We ran one-shot HSE06 on r²SCAN+rVV10 orbitals and geometries on a polar o-phase (Pca21) ZrO2 (010) film with 6 layers of metal ions and vacuum on both sides (polar axis along c, 1 HF adsorbed on each surface per 27 Å² cell) (remark: not checked against measurements; sensitive to the arrangement of H; the k-mesh can miss a band edge) and found that its electron affinity (from the bulk band edge, mean of both faces) is 3.33 eV.
When a vacuum-separated HfO2 (001) slab containing 6 cation layers and constructed from the monoclinic structure (space group P21/c) (1 H2O adsorbed on each surface per 26 Å² cell) is calculated with one-shot HSE06 on r²SCAN+rVV10 orbitals and geometries (remark: not checked against measurements; sensitive to the arrangement of H; the k-mesh can miss a band edge), the electron affinity (from the bulk band edge, mean of both faces) is 2.09 eV.
We ran r²SCAN+rVV10 on a freestanding Hf0.5Zr0.5O2 membrane with (001) faces and 6 cation layers, derived from the tetragonal P42/nmc polymorph (Miller indices referred to a 3.6 × 3.6 × 5.2 Å cell, alternating Hf and Zr planes, under -1.5% biaxial strain, clean surfaces) (remark: not checked against measurements; the k-mesh can miss a band edge) and found that its electron affinity (from the bulk band edge, mean of both faces) is 3.33 eV.